Relaxed structures from a DFT study of one NO molecule in organosilicate glass (SiCOH) with one methyl group to each Si (modelled as Si22C22O33H66)

They can include metastable forms, forms that only their symmetry keeps from distorting, and reference structures, such as a clean host or a free molecule. Many lattices were held, and may come from another functional. Learned potentials proposed many of the starting structures, and made any amorphous part.

A cell of the film with one added NO (22 C, 66 H, 1 N, 34 O and 22 Si atoms, net moment 1 μB), relaxed in r2SCAN+rVV10:
145
Lattice="12.3945 -0.1529 0.0934 -0.1521 12.0076 0.1371 0.0972 0.1353 11.3159" pbc="T T T"
H 4.588 3.804 0.127
H 5 2.088 0.243
H 11.811 2.758 0.339
H 11.301 10.932 0.338
C 5.386 11.14 0.39
H 1.127 0.714 0.488
H 6.248 3.323 0.482
Si 0.075 5.263 0.508
H 5.045 10.101 0.468
Si 7.231 11.249 0.515
H 7.638 1.659 0.71
C 5.2 3.075 0.668
C 5.705 6.816 0.777
H 4.655 6.524 0.905
H 2.536 1.62 1.044
H 9.203 3.46 1.048
H 9.777 7.219 0.971
C 9.16 8.116 1.083
H 2.446 11.857 1.108
C 1.955 0.705 1.201
H 8.443 5.055 1.16
C 0.767 8.774 1.167
H 1.21 9.775 1.187
H 4.918 11.717 1.196
O 1.498 5.006 1.257
H 6.327 6.057 1.265
H 5.848 7.756 1.324
H 12.109 8.717 1.545
H 9.761 8.873 1.595
C 8.868 4.233 1.748
O 11.384 5.513 1.747
H 8.325 7.881 1.751
H 1.266 8.169 1.932
O 7.672 10.841 2.034
H 8.074 3.816 2.373
Si 4.782 3.162 2.458
H 3.89 8.912 2.467
O 3.321 3.828 2.665
Si 10.284 4.845 2.748
Si 2.156 4.933 2.729
H 9.205 1.523 2.782
Si 1.306 0.649 2.924
O 2.772 6.374 3.112
O 4.716 1.688 3.151
O 0.49 2.021 3.209
O 0.149 11.401 3.238
O 5.882 4.058 3.257
O 9.996 10.591 3.262
Si 8.478 11.189 3.391
C 8.665 0.995 3.574
H 7.652 1.411 3.633
O 10.966 3.614 3.568
H 11.616 8.065 3.635
C 3.985 8.883 3.557
O 9.848 5.996 3.804
H 4.984 9.256 3.81
O 1.071 4.514 3.854
O 2.517 0.469 4.003
H 3.243 9.573 3.975
Si 0.005 3.295 4.087
Si 11.369 10.483 4.144
Si 3.735 7.165 4.163
O 5.163 6.387 4.272
Si 3.894 1.184 4.481
H 9.18 1.226 4.512
C 11.85 8.733 4.468
Si 5.978 5.023 4.556
H 0.53 8.817 4.579
O 7.708 10.428 4.613
O 7.523 5.34 4.824
O 8.304 7.866 4.788
Si 8.801 6.334 4.996
H 5.114 11.187 4.983
H 11.32 8.352 5.345
C 4.96 0.043 5.441
O 3.477 2.491 5.369
O 3.042 7.147 5.629
O 11.095 11.272 5.56
Si 7.985 9.206 5.651
H 5.877 0.559 5.751
O 5.392 4.258 5.861
C 12.25 2.718 5.959
H 11.523 1.909 6.079
H 0.219 6.125 6.157
H 5.659 8.631 6.213
H 0.82 2.524 6.25
Si 4.052 3.544 6.47
O 9.316 9.558 6.525
H 4.296 11.69 6.474
H 11.931 3.575 6.559
N 7.727 2.771 6.691
O 2.928 4.689 6.698
C 9.529 6.088 6.667
H 8.713 0.481 6.773
H 9.921 5.072 6.779
C 6.55 8.953 6.762
Si 2.536 6.258 6.901
H 10.341 6.793 6.866
Si 10.312 10.788 6.907
C 0.719 6.44 7.079
H 3.737 9.667 7.196
H 0.456 7.488 7.264
H 6.302 9.861 7.322
H 8.773 6.241 7.447
C 9.471 0.155 7.495
H 6.788 8.182 7.501
O 7.908 3.261 7.734
H 10.075 1.023 7.776
H 5.115 1.785 7.792
H 0.327 5.851 7.915
H 2.106 9.716 7.887
C 4.438 2.617 8.013
O 11.425 10.231 7.95
C 3.172 9.665 8.131
O 3.331 6.803 8.211
H 6.34 5.719 8.289
H 3.517 2.194 8.43
H 8.791 11.805 8.524
H 3.433 10.568 8.695
H 4.909 3.234 8.779
Si 3.549 8.15 9.108
H 5.128 5.136 9.424
C 6.134 5.56 9.354
Si 11.361 9.793 9.517
O 5.077 8.175 9.645
H 6.852 4.828 9.736
O 0.259 9.004 9.68
O 9.996 8.947 9.752
O 7.666 7.805 10.064
H 0.445 3.614 10.165
H 7.828 1.408 10.302
Si 6.186 7.151 10.287
H -0.061 12.016 10.278
H 11.135 3.914 10.422
O 2.583 8.039 10.416
H 10.568 11.951 10.362
C 11.419 11.3 10.583
Si 8.713 8.842 10.745
H 5.124 11.665 10.747
O 0.348 6.648 10.81
Si 1.018 8.136 10.827
O 8.023 10.319 10.805
C 12.063 3.743 10.978
C 8.121 1.071 11.303
H 9.215 1.098 11.364

A cell of the film with one added NO (22 C, 66 H, 1 N, 34 O and 22 Si atoms, net moment 1 μB), relaxed in r2SCAN+rVV10:
145
Lattice="12.3945 -0.1529 0.0934 -0.1521 12.0076 0.1371 0.0972 0.1353 11.3159" pbc="T T T"
H 4.848 3.892 0.097
H 5.055 2.137 0.157
H 11.313 10.827 0.349
C 5.423 11.213 0.384
H 1.037 0.871 0.466
H 11.48 2.778 0.541
H 6.418 3.213 0.519
H 5.074 10.178 0.481
Si 7.271 11.288 0.488
C 5.341 3.078 0.636
Si -0.051 5.223 0.56
H 7.799 1.677 0.716
C 5.657 6.762 0.692
H 4.616 6.43 0.804
H 9.683 7.187 0.933
H 2.531 1.633 1.017
C 9.097 8.106 1.043
H 2.301 11.877 0.985
C 1.887 0.758 1.146
C 0.749 8.693 1.113
H 1.204 9.688 1.123
H 9.167 3.539 1.199
O 1.384 4.868 1.243
H 6.3 6.021 1.177
H 4.963 11.806 1.182
H 5.755 7.699 1.254
H 8.373 5.108 1.399
H 12.096 8.647 1.506
H 9.723 8.84 1.56
H 8.25 7.899 1.706
O 11.363 5.591 1.846
C 8.853 4.283 1.937
H 1.25 8.086 1.874
O 7.729 10.867 1.998
Si 4.827 3.148 2.398
H 3.761 8.905 2.411
O 3.318 3.732 2.512
H 8.106 3.828 2.59
Si 2.163 4.841 2.655
H 9.325 1.523 2.758
Si 1.295 0.663 2.888
Si 10.301 4.907 2.882
O 2.816 6.287 2.954
O 4.793 1.675 3.101
O 0.451 2.008 3.218
O 5.846 4.099 3.236
O 0.176 11.388 3.232
O 10.024 10.567 3.268
Si 8.52 11.205 3.365
C 8.747 1.012 3.535
C 3.845 8.859 3.502
H 7.742 1.45 3.558
O 11.017 3.675 3.67
H 11.739 8.075 3.673
H 4.825 9.265 3.773
O 2.545 0.506 3.923
O 1.169 4.459 3.875
H 3.071 9.51 3.923
O 9.903 6.053 3.954
Si 0.054 3.288 4.133
Si 3.678 7.116 4.065
O 5.156 6.446 4.216
Si 11.396 10.486 4.154
Si 3.933 1.187 4.413
H 9.239 1.234 4.488
Si 5.967 5.082 4.517
C 11.885 8.749 4.521
O 7.706 10.481 4.58
H 0.544 8.858 4.726
O 7.513 5.403 4.771
O 8.296 7.926 4.833
H 5.011 11.112 4.948
Si 8.771 6.393 5.066
O 3.546 2.507 5.295
C 4.944 0.007 5.386
H 11.29 8.354 5.351
O 2.929 6.996 5.496
O 11.115 11.3 5.556
H 5.909 0.454 5.651
Si 7.961 9.288 5.656
O 5.388 4.339 5.833
C 12.337 2.688 6
H 11.631 1.86 6.115
H 0.157 6.018 6.194
H 5.627 8.717 6.169
H 0.918 2.511 6.277
Si 4.108 3.528 6.433
H 4.281 11.724 6.445
O 9.271 9.666 6.546
H 12.003 3.527 6.617
C 6.501 9.05 6.738
H 8.85 0.688 6.833
O 2.937 4.607 6.754
C 9.396 6.129 6.776
Si 2.506 6.182 6.841
H 9.701 5.086 6.923
Si 10.326 10.849 6.913
H 10.257 6.768 6.991
C 0.695 6.347 7.089
H 3.677 9.732 7.218
H 0.434 7.397 7.268
H 6.235 9.963 7.281
C 9.576 0.261 7.535
H 8.63 6.363 7.523
H 6.724 8.288 7.491
H 5.474 1.9 7.61
H 10.244 1.063 7.862
C 4.627 2.534 7.896
H 2.023 9.688 7.857
O 11.423 10.227 7.941
H 0.344 5.769 7.95
O 3.346 6.82 8.077
C 3.083 9.667 8.133
H 3.813 1.881 8.226
H 6.316 5.783 8.164
H 8.867 11.909 8.546
H 4.944 3.142 8.745
H 3.29 10.555 8.741
Si 3.495 8.122 9.046
C 6.144 5.583 9.227
H 5.166 5.101 9.305
N 2.196 3.802 9.452
Si 11.347 9.742 9.493
H 6.908 4.877 9.57
O 5.018 8.169 9.599
O 0.205 8.892 9.627
O 9.959 8.933 9.711
O 2.842 4.572 10.042
O 7.61 7.838 10.013
Si 6.145 7.147 10.211
H 7.888 1.463 10.296
H 12.386 3.346 10.342
O 2.52 7.906 10.335
H 0.037 11.868 10.331
H 10.678 11.928 10.372
C 11.474 11.214 10.6
H 10.766 3.962 10.674
Si 8.673 8.852 10.703
H 5.16 11.724 10.735
O 0.273 6.554 10.808
Si 0.966 8.032 10.778
O 8.018 10.343 10.766
C 11.732 3.723 11.133
C 8.213 1.091 11.274
H 9.308 1.066 11.283

A cell of the film with one added NO (22 C, 66 H, 1 N, 34 O and 22 Si atoms, net moment 1 μB), relaxed in r2SCAN+rVV10:
145
Lattice="12.3945 -0.1529 0.0934 -0.1521 12.0076 0.1371 0.0972 0.1353 11.3159" pbc="T T T"
H 5.019 2.185 0.13
H 4.891 3.949 0.108
H 11.284 10.898 0.348
H 11.563 2.804 0.36
C 5.417 11.21 0.38
H 1.13 0.732 0.458
H 6.422 3.194 0.536
Si -0.048 5.273 0.508
H 5.059 10.179 0.487
Si 7.264 11.279 0.487
C 5.339 3.101 0.635
H 7.763 1.663 0.728
C 5.672 6.803 0.711
H 4.627 6.487 0.828
H 9.7 7.195 0.938
H 2.585 1.553 1.026
C 9.109 8.11 1.048
H 9.149 3.521 1.145
C 0.774 8.759 1.132
H 1.232 9.752 1.149
H 2.403 11.793 1.071
C 1.955 0.67 1.172
O 1.39 4.925 1.199
H 6.305 6.06 1.207
H 4.962 11.815 1.173
H 8.376 5.104 1.322
H 5.785 7.748 1.257
H 12.121 8.715 1.525
H 9.732 8.847 1.563
H 8.264 7.9 1.711
O 11.349 5.574 1.806
C 8.836 4.276 1.873
H 1.272 8.143 1.888
O 7.717 10.854 1.997
Si 4.802 3.162 2.389
O 3.294 3.751 2.479
H 8.074 3.838 2.52
H 3.753 8.935 2.48
Si 2.142 4.864 2.628
H 9.289 1.525 2.761
Si 10.285 4.879 2.83
Si 1.313 0.633 2.896
O 2.791 6.301 2.968
O 4.759 1.688 3.088
O 0.467 1.991 3.166
O 5.812 4.108 3.242
O 10.023 10.58 3.255
O 0.185 11.369 3.253
Si 8.51 11.199 3.362
C 8.715 1.006 3.535
H 7.704 1.432 3.555
O 10.996 3.628 3.593
C 3.785 8.872 3.573
H 11.701 8.068 3.674
O 1.129 4.459 3.822
O 9.895 6.008 3.924
H 4.741 9.295 3.896
O 2.539 0.505 3.966
H 2.978 9.497 3.968
Si 0.035 3.267 4.072
Si 3.646 7.114 4.096
O 5.139 6.467 4.21
Si 11.384 10.482 4.157
Si 3.932 1.2 4.42
H 9.201 1.233 4.489
Si 5.945 5.1 4.515
C 11.85 8.738 4.524
O 7.71 10.461 4.578
H 0.508 8.835 4.732
O 7.495 5.412 4.752
O 8.34 7.916 4.821
H 5.058 11.15 4.926
Si 8.777 6.37 5.043
O 3.551 2.522 5.301
C 4.977 0.034 5.375
H 11.249 8.349 5.351
O 2.914 6.944 5.53
H 5.934 0.498 5.637
Si 7.972 9.266 5.65
O 11.094 11.302 5.552
O 5.367 4.376 5.841
C 12.315 2.675 5.942
H 11.64 1.821 6.057
H 5.641 8.659 6.142
H 0.904 2.54 6.233
H 0.153 5.982 6.251
Si 4.114 3.531 6.45
H 4.329 11.729 6.436
H 11.94 3.506 6.548
O 9.264 9.662 6.559
C 6.507 8.999 6.718
H 8.824 0.696 6.798
O 2.929 4.577 6.819
C 9.398 6.087 6.752
H 9.69 5.04 6.894
Si 2.502 6.152 6.892
Si 10.306 10.861 6.912
H 10.266 6.715 6.974
C 0.691 6.317 7.144
H 3.702 9.71 7.196
H 0.427 7.367 7.318
H 6.228 9.905 7.266
C 9.542 0.276 7.511
H 8.631 6.326 7.497
H 6.736 8.235 7.467
H 5.533 1.912 7.579
H 10.206 1.082 7.84
H 2.049 9.684 7.839
C 4.679 2.524 7.886
O 11.408 10.267 7.948
H 0.34 5.744 8.009
O 3.348 6.812 8.111
C 3.109 9.662 8.113
H 3.887 1.846 8.221
H 6.314 5.759 8.198
H 8.824 11.931 8.52
H 4.997 3.128 8.738
H 3.321 10.559 8.707
Si 3.511 8.131 9.054
H 5.151 5.115 9.35
C 6.139 5.576 9.265
Si 11.344 9.794 9.504
H 6.891 4.864 9.62
O 5.036 8.175 9.601
O 0.237 8.992 9.647
O 9.98 8.943 9.726
O 7.631 7.831 10.012
O 2.585 3.32 10.065
N 2.702 4.479 10.117
H 12.427 3.501 10.183
Si 6.159 7.155 10.225
H 7.88 1.463 10.307
O 2.534 7.955 10.348
H -0.047 11.978 10.308
H 10.585 11.952 10.374
H 10.791 4.037 10.584
C 11.418 11.279 10.597
Si 8.686 8.851 10.707
H 5.155 11.715 10.729
O 0.256 6.65 10.809
Si 0.982 8.11 10.791
O 8.017 10.337 10.766
C 11.774 3.8 11.006
C 8.197 1.087 11.286
H 9.292 1.078 11.312

A cell of the film with one added NO (22 C, 66 H, 1 N, 34 O and 22 Si atoms, net moment 1 μB), relaxed in r2SCAN+rVV10:
145
Lattice="12.3945 -0.1529 0.0934 -0.1521 12.0076 0.1371 0.0972 0.1353 11.3159" pbc="T T T"
H 4.445 3.659 0.189
H 5.192 10.029 0.277
H 11.506 10.847 0.31
C 5.491 11.084 0.261
H 4.976 1.984 0.378
H 11.831 2.691 0.409
H 6.145 3.31 0.522
Si 0.086 5.204 0.521
Si 7.325 11.256 0.475
H 1.158 0.707 0.561
H 7.655 1.68 0.651
C 5.12 3.003 0.749
C 5.824 6.667 0.781
H 4.789 6.312 0.874
H 9.17 3.449 1.037
H 2.515 1.693 1.109
H 8.488 5.079 1.099
H 9.818 7.217 1.062
C 9.214 8.126 1.145
C 0.891 8.702 1.111
H 1.388 9.677 1.113
H 4.962 11.597 1.071
H 2.519 11.934 1.186
C 1.986 0.75 1.275
O 1.523 4.971 1.259
H 6.466 5.976 1.335
H 5.876 7.64 1.284
H 12.238 8.71 1.477
C 8.853 4.249 1.714
H 9.821 8.883 1.652
O 11.394 5.471 1.754
H 8.363 7.921 1.803
H 1.347 8.088 1.895
O 7.696 10.873 2.018
H 8.022 3.882 2.322
H 3.995 8.826 2.262
Si 4.75 3.153 2.545
Si 10.271 4.812 2.739
H 9.138 1.583 2.827
O 3.276 3.791 2.781
Si 2.135 4.926 2.755
Si 1.339 0.654 2.998
O 2.769 6.366 3.11
O 4.748 1.71 3.3
O 0.508 2.005 3.327
O 5.849 4.114 3.265
O 10.016 10.673 3.26
O 0.193 11.389 3.264
C 4.035 8.89 3.354
Si 8.48 11.223 3.389
O 10.925 3.547 3.53
H 11.581 8.093 3.543
C 8.602 1.023 3.598
H 7.573 1.398 3.645
H 5.021 9.282 3.628
H 3.275 9.612 3.675
O 0.987 4.555 3.828
O 9.848 5.944 3.821
O 2.546 0.455 4.076
Si 3.733 7.235 4.097
Si 11.38 10.495 4.142
Si 12.358 3.159 4.204
O 5.136 6.434 4.314
C 11.804 8.722 4.408
H 9.094 1.253 4.549
Si 3.911 1.159 4.601
Si 5.948 5.063 4.578
H 0.475 8.771 4.552
O 7.719 10.424 4.591
O 7.495 5.378 4.836
O 8.369 7.88 4.773
Si 8.802 6.332 5.001
H 5.091 11.125 5.091
H 11.236 8.321 5.252
O 3.48 2.421 5.542
O 3.001 7.383 5.543
Si 8.004 9.211 5.637
O 11.131 11.249 5.58
C 4.808 11.999 5.683
H 5.888 0.488 5.855
O 5.353 4.275 5.867
C 12.185 2.865 6.004
H 0.141 6.311 6.032
H 5.664 8.641 6.134
H 11.562 1.985 6.186
H 0.777 2.842 6.349
O 2.804 4.839 6.275
Si 3.94 3.689 6.444
H 11.739 3.728 6.506
O 9.298 9.595 6.547
H 4.286 11.661 6.583
C 9.496 6.09 6.687
Si 2.469 6.373 6.714
C 6.55 8.92 6.714
H 8.918 0.627 6.913
H 9.772 5.043 6.856
H 10.376 6.712 6.866
Si 10.362 10.765 6.934
C 0.666 6.591 6.951
O 1.231 0.42 7.228
H 0.421 7.634 7.181
H 3.895 9.604 7.292
H 6.31 9.804 7.312
H 8.753 6.363 7.445
H 6.758 8.107 7.418
C 9.637 0.167 7.6
H 0.29 5.973 7.775
N 2.161 0.406 7.929
H 10.327 0.945 7.941
O 11.471 10.11 7.929
H 2.272 9.638 8.002
O 3.314 6.682 8.071
C 4.081 3.201 8.211
C 3.339 9.536 8.229
H 4.962 2.582 8.41
H 6.633 5.458 8.36
H 3.196 2.633 8.514
H 8.929 11.807 8.608
H 4.13 4.094 8.839
H 3.631 10.374 8.872
Si 3.635 7.929 9.076
C 6.673 5.349 9.45
Si 11.475 9.703 9.506
O 5.162 7.794 9.577
O 0.385 8.914 9.63
H 5.945 4.587 9.73
H 7.668 4.97 9.713
O 10.123 8.862 9.816
O 7.737 7.836 10.107
H 0.462 3.514 10.223
H 0.106 11.926 10.223
H 7.933 1.406 10.255
Si 6.371 6.966 10.303
O 2.659 7.806 10.376
H 10.733 11.879 10.373
H 11.151 3.812 10.468
C 11.587 11.219 10.556
H 5.252 11.642 10.623
O 0.346 6.572 10.8
Si 1.102 8.018 10.787
Si 8.817 8.835 10.786
O 8.198 10.345 10.805
C 12.079 3.659 11.028
C 8.187 1.091 11.273
H 9.277 1.142 11.381

A cell of the film with one added NO (22 C, 66 H, 1 N, 34 O and 22 Si atoms, net moment 1 μB), relaxed in r2SCAN+rVV10:
145
Lattice="12.3945 -0.1529 0.0934 -0.1521 12.0076 0.1371 0.0972 0.1353 11.3159" pbc="T T T"
H 9.089 0.946 0.142
H 4.482 3.724 0.143
H 5.015 2.045 0.31
H 11.402 10.859 0.345
H 11.732 2.692 0.426
H 1.109 0.737 0.47
H 6.176 3.372 0.496
Si 0.014 5.196 0.509
H 5.032 10.066 0.469
C 5.346 11.117 0.47
Si 7.194 11.245 0.544
C 5.15 3.058 0.701
C 5.727 6.706 0.75
H 7.602 1.648 0.784
H 4.686 6.378 0.865
H 9.756 7.23 0.96
H 2.515 1.633 1.052
H 9.127 3.448 1.073
H 8.422 5.069 1.134
C 9.139 8.127 1.079
C 0.787 8.676 1.124
H 1.267 9.66 1.13
H 2.415 11.87 1.114
C 1.926 0.721 1.197
O 1.46 4.968 1.23
H 6.367 5.979 1.259
H 5.825 7.659 1.284
H 4.905 11.602 1.349
H 12.136 8.661 1.511
H 9.742 8.882 1.594
C 8.805 4.246 1.749
H 8.306 7.889 1.748
O 11.345 5.47 1.76
H 1.269 8.06 1.889
O 7.648 10.817 2.054
H 3.896 8.804 2.243
H 7.985 3.871 2.366
Si 4.732 3.16 2.491
O 3.254 3.794 2.694
Si 2.094 4.909 2.715
H 9.156 1.537 2.806
Si 10.222 4.836 2.76
Si 1.249 0.662 2.908
O 2.712 6.35 3.087
O 4.692 1.689 3.191
O 0.388 2.012 3.172
O 0.123 11.386 3.215
O 5.809 4.087 3.286
C 3.963 8.871 3.334
O 9.961 10.608 3.287
Si 8.439 11.194 3.411
C 8.606 1.002 3.585
H 7.588 1.407 3.626
O 10.87 3.599 3.599
H 11.591 8.071 3.609
H 4.957 9.26 3.582
H 3.212 9.594 3.67
O 0.976 4.507 3.808
O 9.8 6 3.807
O 2.442 0.527 4.009
Si 3.673 7.215 4.079
Si 11.347 10.483 4.141
Si 12.323 3.129 4.166
O 5.079 6.419 4.289
Si 3.847 1.174 4.502
H 9.102 1.233 4.534
C 11.807 8.728 4.455
Si 5.91 5.064 4.578
H 0.48 8.8 4.598
O 7.665 10.445 4.636
O 7.453 5.406 4.816
O 8.341 7.908 4.82
Si 8.763 6.352 5.005
H 4.876 11.056 4.96
H 11.248 8.343 5.313
O 3.486 2.459 5.437
O 2.944 7.355 5.526
O 11.109 11.271 5.564
C 4.702 11.957 5.552
H 5.835 0.371 5.656
Si 7.965 9.236 5.682
C 12.235 2.707 5.948
O 5.334 4.301 5.892
H 11.485 1.927 6.103
H 0.106 6.273 6.063
H 0.807 2.475 6.196
H 5.649 8.59 6.16
O 2.786 4.826 6.326
Si 3.923 3.67 6.426
H 4.214 11.665 6.486
H 11.976 3.578 6.557
O 9.262 9.649 6.578
C 9.468 6.051 6.678
Si 2.441 6.368 6.728
H 9.802 5.013 6.784
C 6.513 8.914 6.751
H 8.917 0.711 6.886
H 10.316 6.707 6.892
Si 10.336 10.82 6.928
C 0.635 6.563 6.977
H 0.379 7.604 7.203
H 3.763 9.658 7.258
H 6.223 9.792 7.334
H 8.712 6.239 7.449
H 6.747 8.12 7.467
C 9.634 0.249 7.574
H 0.273 5.946 7.806
H 10.338 1.021 7.901
H 2.13 9.703 7.945
O 11.441 10.197 7.945
N 6.613 1.009 8.096
O 3.289 6.741 8.068
C 4.042 3.04 8.158
C 3.194 9.606 8.188
H 3.458 2.119 8.264
H 6.438 5.609 8.267
H 5.073 2.831 8.454
H 8.934 11.906 8.594
O 6.053 11.989 8.603
H 3.478 10.459 8.816
H 3.638 3.777 8.859
Si 3.527 8.019 9.061
C 6.358 5.445 9.348
H 5.474 4.828 9.515
Si 11.369 9.756 9.512
O 5.049 7.971 9.604
H 7.235 4.872 9.671
O 0.235 8.919 9.655
O 9.971 8.969 9.752
O 7.645 7.825 10.058
H 0.371 3.485 10.233
Si 6.226 7.045 10.263
O 2.538 7.852 10.346
H 0.016 11.948 10.273
H 7.831 1.438 10.37
H 10.646 11.921 10.417
H 11.064 3.804 10.47
C 11.49 11.247 10.595
Si 8.687 8.861 10.744
O 0.261 6.56 10.781
Si 0.986 8.022 10.784
O 7.99 10.336 10.813
H 5.027 11.717 10.889
C 11.991 3.648 11.033
C 8.093 1.072 11.368

A cell of the film (22 C, 66 H, 33 O and 22 Si atoms), relaxed in r2SCAN+rVV10:
143
Lattice="12.3945 -0.1529 0.0934 -0.1521 12.0076 0.1371 0.0972 0.1353 11.3159" pbc="T T T"
H 4.603 3.796 0.129
H 5.008 2.079 0.252
H 11.322 10.888 0.332
C 5.395 11.126 0.335
H 11.83 2.741 0.38
H 5.052 10.087 0.39
H 1.126 0.695 0.478
H 6.259 3.312 0.493
Si 0.057 5.258 0.508
Si 7.239 11.227 0.479
H 7.639 1.639 0.67
C 5.21 3.067 0.676
C 5.724 6.695 0.732
H 4.679 6.377 0.845
H 2.534 1.604 1.034
H 9.776 7.203 0.975
H 9.187 3.444 1.061
H 8.452 5.051 1.149
C 9.155 8.099 1.076
C 0.789 8.76 1.133
H 1.25 9.753 1.141
H 4.917 11.689 1.145
H 2.444 11.842 1.107
C 1.953 0.69 1.194
O 1.496 5.028 1.239
H 6.357 5.954 1.23
H 5.832 7.639 1.28
H 12.135 8.724 1.518
H 9.751 8.862 1.588
C 8.857 4.229 1.75
H 8.315 7.866 1.739
O 11.374 5.505 1.756
H 1.283 8.152 1.899
O 7.664 10.822 2.003
H 8.051 3.832 2.371
H 3.964 8.875 2.375
Si 4.774 3.161 2.461
O 3.306 3.819 2.643
Si 2.152 4.937 2.712
H 9.157 1.523 2.778
Si 10.274 4.832 2.755
Si 1.302 0.64 2.916
O 2.779 6.37 3.1
O 4.713 1.686 3.157
O 0.497 2.017 3.204
O 0.136 11.399 3.229
O 5.859 4.066 3.27
O 9.978 10.605 3.255
Si 8.45 11.179 3.37
C 4.015 8.887 3.469
C 8.605 0.985 3.555
H 7.585 1.384 3.589
O 10.957 3.593 3.562
H 11.603 8.079 3.612
O 1.054 4.521 3.823
O 9.837 5.971 3.824
H 5 9.275 3.751
H 3.252 9.586 3.831
O 2.514 0.453 3.994
Si 0.005 3.293 4.076
Si 3.739 7.193 4.13
Si 11.35 10.492 4.136
O 5.154 6.4 4.288
Si 3.88 1.183 4.481
H 9.097 1.219 4.505
C 11.819 8.739 4.457
Si 5.956 5.028 4.573
H 0.493 8.818 4.595
O 7.675 10.407 4.58
O 7.503 5.339 4.84
O 8.317 7.861 4.802
Si 8.789 6.322 5.013
H 5.121 11.204 5.045
H 11.265 8.352 5.317
O 3.449 2.494 5.353
C 4.932 0.063 5.48
O 3.021 7.247 5.585
Si 7.968 9.209 5.643
O 11.085 11.285 5.552
H 5.827 0.596 5.823
O 5.351 4.263 5.87
C 12.261 2.734 5.952
H 11.51 1.95 6.09
H 0.169 6.229 6.093
H 0.824 2.514 6.236
H 5.646 8.609 6.191
Si 3.969 3.595 6.432
H 11.976 3.608 6.545
O 2.837 4.751 6.522
O 9.278 9.605 6.525
H 4.24 11.713 6.498
C 9.502 6.073 6.69
C 6.528 8.946 6.744
H 8.79 0.621 6.816
H 9.836 5.038 6.826
Si 2.492 6.314 6.816
H 10.351 6.734 6.878
Si 10.302 10.813 6.904
C 0.681 6.53 7.014
H 0.432 7.578 7.213
H 3.774 9.65 7.215
H 6.266 9.854 7.296
C 9.516 0.204 7.523
H 8.752 6.286 7.46
H 6.769 8.182 7.49
H 0.29 5.935 7.846
H 10.168 1.015 7.861
H 2.144 9.707 7.909
O 11.409 10.22 7.936
H 3.624 1.857 8.115
C 4.231 2.768 8.063
H 5.278 2.487 8.213
H 6.429 5.672 8.221
O 3.311 6.76 8.15
C 3.209 9.628 8.15
H 8.805 11.839 8.528
H 3.486 10.506 8.745
H 3.932 3.411 8.895
Si 3.554 8.078 9.084
C 6.27 5.478 9.288
H 5.326 4.937 9.377
Si 11.364 9.768 9.5
H 7.075 4.821 9.636
O 5.081 8.051 9.618
O 0.271 8.986 9.648
O 10.009 8.909 9.743
O 7.675 7.773 10.051
H 0.431 3.592 10.184
Si 6.22 7.057 10.249
H 7.878 1.379 10.267
H -0.063 11.99 10.269
O 2.576 7.96 10.383
H 10.565 11.913 10.376
H 11.116 3.864 10.462
C 11.423 11.266 10.579
Si 8.719 8.813 10.73
H 5.144 11.67 10.694
O 0.305 6.635 10.797
Si 1.015 8.105 10.797
O 8.033 10.293 10.777
C 12.056 3.718 11.005
C 8.142 1.047 11.277
H 9.234 1.073 11.369
